First-principles data

ZnAl2SnN4 in I-4; HSE06+BSE; n at 589 nm including e–h interaction: 2.428
A-type Y2O3 in P-3m1, +0.8% biaxial strain in the (0001) plane; HSE06+BSE; n at 589 nm including e–h interaction: 2.170; vs measured: unstrained Y2O3 (cubic, Ia-3): refractive index = 1.93 (at 589 nm)
ordered Mg0.75Zn0.25O in C2/m, at 6 GPa; HSE06+BSE; n at 589 nm including e–h interaction: 1.906
Tl2ZnF4 in I4/mmm, on the lattice of K2ZnF4; HSE06+BSE; n at 589 nm including e–h interaction: 2.184